Computed values

Mg₅Pb₃S₄Se₂Te₂ in #107; hybrid DFT (HSE06); density of states within about 0.4 eV of the Fermi energy: 0.023 states/eV per atom
Ag3AuO6 in P1; DFT (r2SCAN); electron effective mass: 0.89 mₑ
VCrFe₂ in #216, (110) facet, 6.0 Å thick film; AM05 (remark: doubtful); magnetic moment: 0.66 μB per atom
Sr₃YZn₄ in #123, (110) facet, 10.6 Å thick film; hybrid DFT (HSE06); work function Φ: 2.94 eV
VOF in #92, (001) facet, 9.1 Å thick film; DFT (r2SCAN); IP: 3.93 eV
orthorhombic CaZrO₃, (001) facet, 8.3 Å thick film; hybrid DFT (HSE06); surface energy γ: 1.25 J m-2
MnNi₂Ga₃ in #123, (110) facet, 7.7 Å thick film; N12 (remark: doubtful: it includes the strain energy of another functional's geometry); surface energy γ: 1.56 J m-2
Sc₃GaO in #194, substitutional In impurity at the Ga site, substituted fraction x = 1/6; r²SCAN+SOC; energy of substitution: 0.13 eV
MgNi₄Ag₄ in #139; SevenNet-l3i5 (machine-learned potential); elastic stiffness constant C44: 54.35 GPa; highest phonon frequency at q = 0 for the cell used in the calculation: 280.3 cm^-1; Poisson's ratio (Voigt–Reuss–Hill average): 0.366; longitudinal acoustic velocity (polycrystalline average): 4.377 km s⁻¹; S-wave velocity of the polycrystalline material: 2.014 km s⁻¹; ΘD (elastic): 274.0 K
AgGaO2 in Pna21, (010) surface, 14.2 Å film; DFT-PBEsol; electron affinity: 6.43 eV
MoPt₃Pd₃ in #176, (0001) facet, 6.7 Å thick film; hybrid DFT (HSE06); work function Φ: 5.21 eV
BaGa₂Al₄, (110)-oriented film, film thickness ~9 Å, plane indexed on the ordered lattice, In replacing the outermost Ga atoms; DFT (r2SCAN) (remark: doubtful); density of states within about 0.2 eV of the Fermi energy: 0.329 states/eV per atom